Calculated properties

formula & case & functional & remark & momentum-transfer cross section at 100 eV [Å²] & momentum-transfer cross section at 300 eV [Å²] & momentum-transfer cross section at 1000 eV [Å²] & momentum-transfer cross section at 3000 eV [Å²] \\
\hline
isolated Be⁰–Rb⁰ atom pair & classical trajectories on the repulsive branch of the lowest potential curve found, at the stated c.m. energy & scalar-relativistic CCSD(T) & not checked against measurements & 2.45 & 1.21 & 0.507 & 0.193 \\
isolated Ca⁰–Sn⁰ atom pair & classical trajectories on the repulsive branch of the lowest potential curve found, at the stated c.m. energy & scalar-relativistic LDA & not checked against measurements & 4.62 & 2.73 & 1.41 & 0.705 \\